Relaxed structures from a DFT study of the reaction O-In(NMe2)2* + H2O → O-In(NMe2)(OH)* + HNMe2 (co-reactant's ligand exchange; following O-H* + In(NMe2)3 → O-In(NMe2)2* + HNMe2; the grafted In is bonded to one O and one OH of the surface) on hydroxylated rutile SnO2(110), with 4.7 terminal OH and 4.7 bridging OH per nm²

They can include metastable forms and reference structures, such as a clean host or a free molecule. Learned potentials proposed many of the starting structures, and made any amorphous part.

A slab (C2H30InNO109Sn48), relaxed in r2SCAN+rVV10 with the first 90 atoms held:
191
Lattice="11.7086 0 0 4.0184 10.9974 0 0 0 32.5" pbc="T T F"
H 0.828 0.143 6.004
H 3.453 1.976 6.006
H 6.062 3.806 6
H 8.692 5.643 6.003
H 11.317 7.475 6.007
H 13.927 9.304 6.001
O 2.922 1.295 6.444
O 5.537 3.125 6.444
O 8.164 4.962 6.444
O 10.786 6.794 6.445
O 13.402 8.622 6.445
O 4.319 10.459 6.444
H 6.565 1.755 6.693
H 9.187 3.588 6.692
H 11.807 5.422 6.694
H 2.718 7.256 6.695
H 5.341 9.089 6.694
H 7.963 10.921 6.693
O 7.095 1.01 7.107
O 9.716 2.843 7.107
O 12.337 4.676 7.109
O 3.249 6.51 7.108
O 5.871 8.343 7.108
O 8.492 10.176 7.108
O 9.669 0.12 8.24
O 12.29 1.953 8.241
O 3.202 3.786 8.242
O 5.824 5.619 8.24
O 8.445 7.452 8.241
O 11.066 9.284 8.242
Sn 2.659 1.777 8.392
Sn 5.279 3.61 8.392
Sn 7.901 5.443 8.391
Sn 10.522 7.275 8.392
Sn 13.143 9.109 8.392
Sn 4.056 10.942 8.392
Sn 8.5 1.793 8.464
Sn 11.122 3.626 8.466
Sn 2.034 5.459 8.466
Sn 4.655 7.292 8.465
Sn 7.277 9.125 8.466
Sn 9.898 10.958 8.466
O 4.719 1.633 8.638
O 7.339 3.466 8.635
O 9.961 5.299 8.638
O 12.582 7.132 8.639
O 3.494 8.965 8.635
O 6.116 10.798 8.637
O 7.262 0.776 9.745
O 9.883 2.609 9.745
O 12.504 4.442 9.746
O 3.417 6.274 9.745
O 6.038 8.107 9.745
O 8.659 9.94 9.746
O 11.658 0.071 10.449
O 2.571 1.904 10.45
O 5.192 3.738 10.449
O 7.813 5.571 10.449
O 10.434 7.403 10.45
O 13.055 9.236 10.45
Sn 1.314 0.911 11.747
O 5.114 1.058 11.712
Sn 3.936 2.744 11.747
O 7.735 2.891 11.712
Sn 6.556 4.577 11.747
O 10.356 4.724 11.713
Sn 9.178 6.41 11.747
O 12.977 6.557 11.713
Sn 11.799 8.243 11.747
O 3.89 8.39 11.713
Sn 14.42 10.076 11.748
O 6.511 10.223 11.714
Sn 7.173 0.905 11.802
Sn 9.794 2.737 11.802
Sn 12.415 4.57 11.802
Sn 3.328 6.403 11.802
Sn 5.949 8.236 11.802
Sn 8.57 10.069 11.803
O 9.226 0.759 11.857
O 11.847 2.592 11.857
O 2.76 4.425 11.858
O 5.381 6.258 11.858
O 8.002 8.091 11.858
O 10.623 9.924 11.857
O 2.657 1.782 13.054
O 5.278 3.615 13.054
O 7.899 5.448 13.054
O 10.52 7.281 13.055
O 13.141 9.114 13.055
O 4.054 10.947 13.054
O 7.13 0.959 13.848
O 9.742 2.81 13.845
O 12.362 4.644 13.847
O 3.277 6.475 13.844
O 5.91 8.294 13.845
O 8.537 10.127 13.851
O 12.262 1.999 15.036
O 3.174 3.834 15.039
Sn 11.707 0.021 15.106
O 9.651 0.164 15.066
Sn 2.61 1.847 15.1
Sn 8.465 1.844 15.147
Sn 5.221 3.675 15.115
Sn 7.848 5.511 15.098
Sn 13.709 5.509 15.15
O 5.791 5.659 15.066
Sn 4.622 7.344 15.14
Sn 10.475 7.344 15.099
O 8.419 7.492 15.058
Sn 7.25 9.176 15.143
Sn 13.1 9.184 15.099
O 11.042 9.326 15.073
Sn 5.842 0.009 15.168
O 4.671 1.69 15.163
O 7.281 3.528 15.19
Sn 11.089 3.676 15.157
O 9.907 5.361 15.186
O 12.534 7.199 15.187
O 3.451 9.031 15.183
O 6.07 10.852 15.164
O 7.203 0.86 16.448
O 9.821 2.691 16.444
O 3.355 6.38 16.446
O 5.979 8.205 16.445
O 12.448 4.538 16.454
O 8.573 10.029 16.475
O 2.543 1.927 17.125
O 11.684 0.121 17.166
O 5.114 3.753 17.18
O 7.757 5.625 17.152
O 10.402 7.452 17.155
O 13.062 9.281 17.16
O 5.066 1.088 18.318
O 7.687 2.939 18.271
O 10.306 4.787 18.277
O 12.939 6.627 18.317
Sn 6.511 4.588 18.417
Sn 9.15 6.437 18.423
Sn 11.784 8.291 18.419
O 3.883 8.459 18.352
Sn 14.421 10.151 18.428
Sn 1.31 0.996 18.495
Sn 7.126 0.964 18.504
Sn 3.854 2.746 18.513
Sn 9.745 2.804 18.501
Sn 12.374 4.635 18.518
Sn 3.285 6.47 18.492
Sn 5.935 8.253 18.483
Sn 8.533 10.132 18.547
O 6.464 10.226 18.523
O 9.195 0.797 18.624
O 11.794 2.657 18.612
O 2.738 4.495 18.649
O 5.358 6.271 18.618
O 7.987 8.099 18.645
O 10.633 9.948 18.594
O 11.705 0.005 19.792
O 2.631 1.787 19.769
O 5.318 3.573 19.818
O 7.917 5.396 19.785
O 10.545 7.261 19.8
O 13.196 9.084 19.806
H 5.848 2.83 20.223
H 8.442 4.652 20.199
H 11.073 6.514 20.209
H 13.716 8.332 20.195
O 6.888 1.399 20.47
O 9.482 3.26 20.462
O 12.083 5.1 20.473
O 3.131 6.939 20.479
O 5.662 8.281 20.585
O 8.633 10.266 20.569
H 6.293 0.724 20.834
H 5.009 7.571 20.759
H 8.929 2.582 20.876
H 11.5 4.433 20.863
H 2.646 6.246 20.948
H 8.991 9.43 20.892
In 4.813 10.027 21.399
H 3.247 0.058 21.535
H 1.956 2.006 21.94
N 2.53 0.018 22.278
C 2.23 1.375 22.782
H 14.499 9.543 22.822
H 7.323 9.164 22.914
O 3.715 9.706 23.029
H 3.118 1.793 23.265
C 7.071 10.134 23.343
H 1.421 1.318 23.511
H 7.966 10.573 23.789
H 6.309 10.001 24.111
